Task: estimate the G₀W₀@HSE06 with spin-orbit coupling result for cubic Ga4Bi3Sb (P-43m) (start: HSE06).
Answer: energy margin of the class assignment at the G0W0 level 1.31 eV, E_inv (G0W0, negative for inverted bands) -1.31 eV and persistent inversion energy in the single-shot GW approximation -1.31 eV

Q: What does r²SCAN+rVV10 give for monoclinic Sc2MgGeP4 (P21/m)?
A: The calculated VBM–CBM gap is 0.0 eV.

Q: What does r²SCAN give for Ca2As2O7 (Imma)?
A: The calculated smallest valence-to-conduction band separation at the same k-point is 2.21 eV.

Q: What does r²SCAN give for SrMo2O5 (P2/m)?
A: The ΔE_f is -2.4 eV per atom.

Q: What does r²SCAN give for rhombohedral Cr5C3 (R-3m)?
A: The density is 5.96 g cm⁻³, the E_coh is 4.96 eV per atom and the N(E_F) is 0.54 per eV per atom.

Q: What does r²SCAN give for cubic MgCr3Se4 (Pm-3m)?
A: The density is 5.35 g cm⁻³, the energy above the lowest-energy combination of other phases is 31 meV/atom, the E_coh is 3.66 eV per atom and the N(E_F) is 0.30 per eV per atom.

Q: What does r²SCAN give for tetragonal Fe8Ge2Si9 (P4/mmm)?
A: The ΔE_f is -0.2 eV per atom.

Task: estimate the r²SCAN result for tetragonal Mn4Pd (I4/m).
Answer: maximum local moment m_max 3.92 Bohr magnetons, saturation magnetization 0.00 T, magnitude of the spin polarization at the Fermi level 0.00 % and energy of the lowest non-ferromagnetic order relative to the ferromagnetic state -263 meV per magnetic atom

Q: What does r²SCAN+U give for orthorhombic NdCuO3 (Pnma)?
A: The shear modulus G is 56 GPa and the elastic modulus (E) is 146 GPa.

Task: estimate the r²SCAN result for trigonal calcium perchlorate (P-3).
Answer: B_0 13 GPa

Task: estimate the r²SCAN+rVV10 result for tetragonal GeSiSe4 (I-4).
Answer: density 4.38 g cm⁻³, energy above the lowest-energy combination of other phases -2 meV/atom and E_coh 3.69 eV per atom

Q: What does r²SCAN+U give for triclinic NiSc2O5 (P-1)?
A: The total magnetic moment per atom is 0.0 μ_B/atom.

Q: What does r²SCAN+rVV10 give for LiCd2GaTe4 (I-42m)?
A: The shear modulus G is 14 GPa and the elastic modulus (E) is 37 GPa.

Q: What does HSE give for trigonal Sb2B3N3Te3 (P321)?
A: The calculated VBM–CBM gap is 0.9 eV.

Task: estimate the r²SCAN+rVV10 result for Na2Cd3S6 (P-4m2).
Answer: ΔE_f -0.7 eV per atom

Task: estimate the r²SCAN result for DyFeO3 (P63cm).
Answer: shear modulus G 75 GPa and elastic modulus (E) 196 GPa

Task: estimate the r²SCAN+U result for tetragonal chromium vanadate (P41).
Answer: ΔE_f -2.3 eV per atom

Q: What does r²SCAN give for triclinic K4MnGa3O8(OH)4 (P1)?
A: The density is 3.07 g cm⁻³, the energy above the lowest-energy combination of other phases is 38 meV/atom and the E_coh is 4.11 eV per atom.

Q: What does r²SCAN+U give for K5Fe7O13 (F23)?
A: The density is 2.89 g cm⁻³ and the energy above the lowest-energy combination of other phases is 96 meV/atom.

Task: estimate the r²SCANh result for orthorhombic TaNb2N5 (Cmc21).
Answer: calculated smallest valence-to-conduction band separation at the same k-point 2.03 eV, calculated fundamental gap including spin–orbit effects 1.89 eV, density 7.12 g cm⁻³ and energy above the lowest-energy combination of other phases 2 meV/atom

Task: estimate the r²SCAN result for monoclinic BeB2O4 (Cc).
Answer: total magnetic moment per atom 0.0 μ_B/atom

Task: estimate the r²SCAN+U result for NiFeHTeO6 (Pc).
Answer: altermagnetic (AM) stabilisation energy ΔE = min(E_non-AM) − min(E_AM) -6.7 meV per magnetic atom

Task: estimate the r²SCAN result for RuIrSn6 (P63/mmc).
Answer: total magnetic moment per atom 0.0 μ_B/atom

Task: estimate the r²SCAN result for rhombohedral Cr3SiTe3 (R-3m).
Answer: B_0 47 GPa